Within SevenNet-0 (machine-learned potential), a Pb_As center in BaLaNi2As2 (space group P-3m1) (1 in 8) is found to have an energy of substitution of 1.85 eV. An Ag_Pd center (site 4 of 4) in Y3Pd8Au (space group Cm) (1 in 24) was studied in WC (remark: doubtful: it includes the strain energy of another functional's geometry), where its energy of substitution equals 0.67 eV. Within r2SCAN-L, a Pd_Be center in orthorhombic BeSiN2 (space group Pna21) (1 in 8) (remark: doubtful: it includes the strain energy of another functional's geometry) is found to have an energy of substitution of 6.65 eV. Within r2SCAN+rVV10, Ag substituting for Au (next to 5 Au, 4 Sc and 1 V) in ScVAu4 (space group P4/mmm) (1 in 16) (remark: doubtful: it includes the strain energy of another functional's geometry) is found to have an energy of substitution of 0.69 eV. A Ti_Ru center in FeSi-type RuGe (1 in 16) was studied in HSE06 hybrid DFT (remark: doubtful: it includes the strain energy of another functional's geometry), where its energy of substitution equals 0.12 eV. A W_Ta center in Ta2CSb2 (space group R-3m) (1 in 14) was studied in mBEEF (remark: doubtful: it includes the strain energy of another functional's geometry), where its energy of substitution equals 1.19 eV. A Sc_Ba center in BaSrHfZrO6 (space group P21) (1 in 4) was studied in MACE-MPA-0 (machine-learned potential), where its energy of substitution equals 0.38 eV. An Y_Ir center in IrO2 (space group P42/mnm) (1 in 8) was studied in HSE06 hybrid DFT, where its energy of substitution equals -5.33 eV. A Sn_Al center (site 6 of 6) in Al6PAsSb4 (space group P1) (1 in 24) was studied in DFT (PBEsol) (remark: doubtful), where its energy of substitution equals 1.24 eV. A Rh_Fe center in CoFe (space group Pm-3m) (1 in 16) was studied in SevenNet-l3i5 (machine-learned potential), where its energy of substitution equals 0.24 eV. Within HSE06 hybrid DFT, Si substituting for Ti in rock-salt TiN (space group Fm-3m) (1 in 27) is found to have an energy of substitution of 3.67 eV. A Si_B center in BaScB2O6 (space group R-3) (1 in 8) was studied in HSE06 hybrid DFT, where its energy of substitution equals -2.11 eV. Within r2SCAN meta-GGA, a Fe_Pt center in orthorhombic PtSi (1 in 16) is found to have an energy of substitution of 0.70 eV. Within SevenNet-l3i5 (machine-learned potential), an Al_Ge center in Mn2CoGe (space group F-43m) (1 in 8) is found to have an energy of substitution of -0.35 eV. Within PET-OMat-S (machine-learned potential), a Hg_Ga center in Fe2NiGa (space group I4/mmm) (1 in 9) is found to have an energy of substitution of 1.99 eV. A Ta_Sc center in Sc2TiNbGe2 (space group P-4m2) (1 in 8) was studied in DFT (PBEsol), where its energy of substitution equals 1.00 eV. A Ta_Nb center (site 1 of 2) in monoclinic Nb6C5 (1 in 18) was studied in r2SCAN meta-GGA, where its energy of substitution equals -0.08 eV. A S_O center (next to 2 Ca and 2 Sn) in Ca3Sn2O7 (space group Cmc21) (1 in 14) was studied in rSCAN (remark: doubtful: it includes the strain energy of another functional's geometry), where its energy of substitution equals 3.45 eV. Pd substituting for Sn in rutile SnO2 (space group P42/mnm) (1 in 8) was studied in SevenNet-0 (machine-learned potential), where its energy of substitution equals 4.62 eV. Within optB88-vdW, an As_S center (site 1 of 3) in Pt4S4SeTe3 (space group Cm) (1 in 12) (remark: doubtful: it includes the strain energy of another functional's geometry) is found to have an energy of substitution of 0.48 eV. A Si_Ga center in GaAlTe2 (space group P-6m2) (1 in 8) was studied in r2SCAN meta-GGA (remark: doubtful: it includes the strain energy of another functional's geometry), where its energy of substitution equals 1.87 eV. An Au_Cu center in MgCu4In (space group F-43m) (1 in 16) was studied in HSE06 hybrid DFT, where its energy of substitution equals -0.40 eV. A Ge_Ga center in Sr3Ga2P4 (space group C2/c) (1 in 8) was studied in HSE06 hybrid DFT (remark: doubtful: it includes the strain energy of another functional's geometry), where its energy of substitution equals 1.66 eV. Within r2SCAN+SOC, an I_Se center in BaAg2SnS2Se2 (space group C2) (1 in 8) (remark: doubtful: it includes the strain energy of another functional's geometry) is found to have an energy of substitution of 1.08 eV.